DFT results

monoclinic Cd$_{6}$Te$_{4}$SSe (space group Cm) by PET-OMat-S (machine-learned potential) -> formation energy -0.50 eV per atom